Calculated properties

[DFT (r2SCAN)] C54 TiSi₂ with Ag substituted on Ti sites at the (113) twin boundary, A = 0.72 nm² per solute, unit cell set with c > b > a (remark: not checked against measurements; may depend strongly on the coverage; the fracture surfaces are metastable): effect of solute on work of separation, per solute atom, Rice-Wang (positive = cohesion-enhancing, negative = embrittling), without solute rearrangement to other surface sites = -0.45 eV, change in ideal work of separation per area, solute remaining where cleavage leaves it = -0.10 J m-2, energy to transfer the solute from a substitutional site in bulk TiSi₂ to the free-surface site where cleavage leaves it = -2.05 eV
[r2SCAN+rVV10 on rescaled rev-vdW-DF2 geometries] Pd_Nb defect 4.6 Å below the Nb(110) surface (remark: the same calculation in rev-vdW-DF2 missed its lab check on pure metals): substitution energy of Pd for Nb relative to bulk Pd and bulk Nb = -0.93 eV
[DFT-PBEsol] α-cristobalite SiO2(101) with 4.9 single silanols per nm², band of the Si-O stretch of OH bonded to Si (mixed with the bend of OH bonded to Si; motion of the slab's own bonds; the higher in wavenumber of 2 such; 2 modes per cell) at the reacting site before the step O-SiMe3* + AlMe2(OiPr) → O-AlMe(OiPr)* + SiMe4 (earlier: SiMe3(NMe2) binds at O-H and loses NMe2 as HNMe2), 1.6 nm² cell (remark: such values missed their lab check in r2SCAN+rVV10): mean harmonic wavenumber weighted by IR intensity = 952 cm⁻¹
[RPBE on r2SCAN geometries] cubic nickel disilicide [Fm-3m], vacancy-mediated Y diffusion, Ni-site substitutional–vacancy pair, vacancy also on the Ni site (remark: the same calculation in r2SCAN missed its lab check): activation energy of diffusion at a fixed vacancy concentration = 0.55 eV
[rev-vdW-DF2] AlH(CH3) adsorbed on Al-terminated RuAl(100) precovered with 1.9 dmbd per nm², 1.61 nm² cell, dmbd: 2,3-dimethylbutadiene (remark: the program warned about an electronic state): shortest interfacial Al–Ru bond, adsorbate Al to surface Ru = 2.58 Å, nearest-neighbour distance from adsorbate Al to surface Al = 2.58 Å, shortest interfacial H–Al bond, adsorbate H to surface Al = 1.77 Å, internal Al-C bond length of the adsorbate = 1.98 Å, internal C-H bond length of the adsorbate = 1.10 Å, internal Al-H bond length of the adsorbate = 1.75 Å
[DD-PBE0 on HSE06 geometries] beta-Ga2O3 [C2/m], Mg on Ga's site next to Zn on Ga's site, charge 0, spin 1, on the Ga site with 4 O at a mean 1.84 Å and the Ga site with 6 O at a mean 2.00 Å, about C1 symmetry, nucleus: O with 1 Ga at 1.89 Å, 1 Zn at 1.98 Å and 1 Mg at 2.07 Å, with the most spin (remark: the ground state is unsure): isotropic part of the ¹⁷O hyperfine tensor = -30.3 MHz, uniaxial hyperfine constant b of the oxygen-17 nucleus (A∥ = a + 2b) = -61.9 MHz, eQV_zz/h at the ¹⁷O nucleus = -12.2 MHz, atomic spin population (Voronoi partitioning) = 0.807 electrons
[HSE06-D3(BJ)//r2SCAN+rVV10] clean InP(111)A-2×2, reaction In(CH3)3(g) → In(CH3)2* + CH3* (dissociative adsorption; In(CH3)2 goes to the P atom and CH3 to the In atom) at two bonded surface atoms (bare In and bare P), 1.80 nm² cell (remark: not checked against measurements): adsorption energy before reaction (negative if bound) = -1.11 eV, overall reaction energy, from the separated reactants to the product = -1.96 eV
[PBEsol on rescaled r2SCAN geometries] trigonal tantalum heminitride [P-3m1], freestanding [0001]-oriented nanowire, 0.79 nm in diameter,, longitudinal transport at 300 K, one 18-atom Ta₁₂N₆ unit per period (remark: not checked against measurements): ballistic Landauer conductance = 1.41 G₀, Sharvin conductance per unit cross section GSh/A = 0.225 ×10¹⁵ S/m², ballistic conductance per unit area relative to bulk = 0.247, σ/σ_bulk in the constant relaxation time approximation with τ = τ_bulk = 0.0535, majority-spin ballistic conductance fraction G_maj/(G_maj + G_min) = 46 %
[ωB97M-V/SMD//B3LYP-D4] oxidation in aqueous solution of the Si-Si bond in Si(OH)₂-Si on an edge of a ten-silicon-atom cage capped with H, mimicking a (100) face, by H₂O₂ together with HCl, 1 mol dm⁻³ preassociated etchant, 3 further water molecules treated explicitly, oxidation in more than one elementary step (remark: this method missed its lab check): activation free energy at 25 °C (largest rise from the reactants or any earlier minimum) = 98.9 kJ/mol, log10(k_Eyring/s⁻¹) per bond at 25 °C with 1 mol/L pre-associated etchant = -4.5
[PBEsol ΔSCF on r2SCAN+rVV10 geometries] hydroxyl-terminated wurtzite ZnO(0001) with bridging OH at a surface density of 5.6 nm⁻², O atom (in HO2; bonded to O, and to Zn of the surface; accepting an H bond from O) of reacted H2O2 (split into HO2 (on Zn) and H (on O)), adsorbate coverage of 0.92 per nm² (remark: the slab has an unscreened polarization field; the slab's own field lowers the top's lines by roughly 0.2 eV against the substrate's; other products may be lower; less sure, as electrons probably drifted into a level that the hole pulls down): EB(O 1s) (adsorbate-free surface E_vac = 0, calibrated to one experimental line) = 534.83 eV, O 1s BE shift from the substrate signal = 1.31 eV
[G0W0@ωB97X-D3(BJ)//ωB97X-D3(BJ)] gaseous SiCpCl, name: chloro(cyclopentadienyl)silicon: IE of occupied level 7, numbered from the top with degenerate levels merged = 14.3 eV, IE of occupied level 8, numbered from the top with degenerate levels merged = 16.2 eV, IE of occupied level 9, numbered from the top with degenerate levels merged = 18.0 eV, IE of occupied level 10, numbered from the top with degenerate levels merged = 18.5 eV
[ωB97M-V//ωB97X-D3(BJ)] the gas-phase dissociation SePhCl⁺ → SeCl + Ph⁺ (remark: not checked against measurements): D(0 K) = 2.99 eV
[r2SCAN+rVV10] amorphous La2Hf2O7, reaction La-O + HCl → La-Cl + H-O of one molecule with one La-O bond, at one 2.41 Å bond picked for a low transition state and for a low product, with the attacked La bonded to 6 O, and the leaving O to 1 Hf and 2 La at angles of 86° and 117° to the bond, before the molecule comes (remark: a learned potential made the glass): net Bader charge of the lanthanum atom under attack = 2.13 e, Bader charge on the leaving O atom = -1.35 e
[HSE06-D3(BJ)//r2SCAN+rVV10 with a ωB97M-V cluster correction] H-terminated Si(111) (one H per surface Si atom), etch step (*Si)3Si(CH3) + HF(g) → (*Si)2SiF(CH3) + *SiH (HF breaking the Si-Si back bond), 1.15 nm² supercell (remark: not checked against measurements): reactant adsorption energy (negative if bound) = -0.13 eV, energy of the product state with respect to the non-interacting reactants = -0.23 eV
[RPBE ΔSCF on r2SCAN+rVV10 geometries] adsorbate-free Rh(111), Co atom (bonded to N and 3 C) of intact adsorbed Co(CO)3(NO), adsorbate coverage of 1.01 per nm² (remark: not checked against measurements; at best metastable, as a reacted form is lower; less sure for a transition metal in a compound): ΔBE(Co 2p3/2) vs. Co bonded to N and 3 C in Co(CO)₃(NO)(g) (adsorbate-free surface work function added) = -3.49 eV
[LAK on r2SCAN geometries] amorphous In-Ga-Zn oxide (In:Ga:Zn = 1:2:1), O atom (bonded to 2 Ga and 1 Zn; 3.41 Å from the defect) at an O vacancy with one H 3.9 Å away (charge -1; as H on metal; the missing O was bonded to 1 In and 2 Ga; the metals nearest to the vacant site are In at 1.4 Å, Ga at 1.7 Å, Zn at 2.2 Å, Ga at 2.8 Å and Zn at 3.6 Å) (remark: such values missed their lab check; a learned potential made the glass; metals trap two of the electrons, and in HSE06 such forms are almost never as stable as charge +1): nuclear quadrupole coupling constant C_Q of ¹⁷O = 4.55 MHz